Formula  Space group  Theory  Remark  Bulk modulus [GPa]  measured
Ca3MgS2O2  Cmmm  MACE-MPA-0 (machine-learned potential)  -  77  -
Sr3LiIn2  P2/m  MACE-MPA-0 (machine-learned potential)  -  23  -
In3Bi3Te5Se  Cm  DFT-PBEsol  -  32  -
Ta3Nb8  C2/m  PET-OMat-S (machine-learned potential)  -  172  -
NbNiSi  Pnma  DFT-PBEsol  -  223  -
Ga5AlN3As3  P31m  PET-OMAD-S (machine-learned potential)  -  95  -
WAlSe4  C2/m  DFT-PBEsol  -  64  -
CsPbTlBr6  P312  DFT-PBEsol  -  10  -
Nb5Mo4  P-3m1  DFT-PBEsol  -  225  -
ScSb3Se4S2  Pm  PET-OMat-S+D3(BJ) (machine-learned potential)  -  37  -
Pd5Ni2  I4/mmm  SevenNet-0 (machine-learned potential)  -  178  -
Zr7TaC4  P3m1  DFT-PBEsol  -  129  -
TiTaW2Mo4  R-3m  DFT-PBEsol  -  262  -
Sc3Ni3LiZn2Al3  Imm2  DFT-r2SCAN  -  110  -
Sc3TiN4  Pm-3m  PET-OMat-S (machine-learned potential)  -  204  -
Mn3Sn2  R-3m  DFT-r2SCAN  not the ground state; doubtful  55  -
V4Pd  Fmmm  PET-OMat-S (machine-learned potential)  -  176  -
YAgS2  C2  DFT-PBEsol  -  76  -
SrCaMgPSb  Cmc21  SevenNet-l3i5 (machine-learned potential)  -  42  -
zinc selenide  Cmc21  MACE-MPA-0 (machine-learned potential)  -  59  ZnSe (F-43m): bulk modulus 61.8 GPa
CaNb2Ir2  I4/mmm  DFT-r2SCAN  -  157  -
Sr2MgZnBi4  I-4m2  SevenNet-0 (machine-learned potential)  -  25  -
FeIrGa  P-62m  DFT-r2SCAN  -  191  -
V5B2C  I4/mcm  PET-OMAD-S (machine-learned potential)  -  257  -